[DFT (PBEsol)] scandium monoselenide (P6₃/mmc, No. 194): room-temperature resistivity = 52.9 micro-ohm cm
[r2SCAN meta-GGA] yttrium indium hafnium oxide (YIn₆HfO₁₂) (R3̄, No. 148): room-temperature resistivity = 31.9 micro-ohm cm
[DFT (PBEsol)] scandium hafnium boride (ScHfB₄) (Pmma, No. 51): room-temperature resistivity = 9.4 micro-ohm cm
[r2SCAN meta-GGA] scandium hafnium carbide (ScHf₃C₄) (Pm3̄m, No. 221): room-temperature resistivity = 8.0 micro-ohm cm